First-principles data

DFT-r2SCAN gives ScMn₆Sn₂Ge₄ (P6/mmm) a volume of 15.4 Å³/atom.

DFT-r2SCAN predicts that Ca₃RhZn₈ (R3m) has a volume of 17.5 Å³/atom.

DFT-r2SCAN gives Ti₄Fe₃Ru (P4/mmm) a volume of 13.2 Å³/atom.

DFT-r2SCAN predicts that Nb2AuAl (P4/mmm) has a volume of 16.9 Å³/atom.

DFT-r2SCAN predicts that AuTi4N3 (P63/mmc) has a volume of 11.4 Å³/atom.

DFT-r2SCAN predicts that LaYIrGa (Amm2) has a volume of 24.2 Å³/atom.

DFT-r2SCAN predicts that YSc2Hf3N6 (C2/m) has a volume of 12.0 Å³/atom.

DFT-r2SCAN gives MgGa₃ (I4/mmm) a volume of 17.9 Å³/atom.